DFT results

According to vdW-DF-C09, Br<sub>5</sub>CsRb<sub>4</sub> (I4/mmm, No. 139) (remark: doubtful: it includes the strain energy of another functional's geometry) has an E<sub>f</sub> of -2.2 eV/atom.
At the MACE-MPA-0 (machine-learned potential) level, Cd2Hg2ZnS5 (Cm) shows an E<sub>f</sub> of -0.5 eV/atom.